{"compound": "LiFeSe2", "space_group": "R-3m", "method": "SevenNet-0 (machine-learned potential)", "average volume per atom [Å3/atom]": 17.7}
{"compound": "Zr4Ti4ZnAg3", "space_group": "I4mm", "method": "DFT (r2SCAN)", "average volume per atom [Å3/atom]": 18.9}
{"compound": "ScGaAl2O6", "space_group": "P-3m1", "system": "-3% uniaxial strain along [0001]", "method": "DFT (r2SCAN)", "average volume per atom [Å3/atom]": 9.8}
{"compound": "Hg2Zn5S5Se2", "space_group": "R3m", "system": "biaxially strained by +1.6% in the (0001) plane", "method": "DFT (PBEsol)", "average volume per atom [Å3/atom]": 22.3}